First-principles data

Hf6GaAs2 (space group P-62m); DFT-r2SCAN; reflectivity at 450 nm 48 %; reflectivity at 550 nm 58 %; reflectivity at 633 nm 61 %; reflectivity at 650 nm 61 %